Calculated properties

## amorphous mixed oxide of indium, gallium and zinc in the atomic proportions 2:3:1, 102 O atoms, defect-free, quenched sample 3
DFT-r2SCAN results
remark: such values missed their lab check; a learned potential made the glass
mean absolute C_Q(¹⁷O) (all sites): 3.93 MHz
mean abs(C_Q) of ¹⁷O (62 sites, O–metal CN = 3): 4.78 MHz
mean abs(C_Q) of ¹⁷O (39 sites, O–metal CN = 4): 2.60 MHz